DFT results

Formula & Case & Method & Mean distance from B to 3 As neighbours (for the defect's B, 64-site cell, one k-point) [Å] \\
\hline
zincblende AsGa & Te–B complex (Te(As)–B(Ga)), charge +1, C3v symmetry & HSE06 at r2SCAN's lattice & 2.142 \\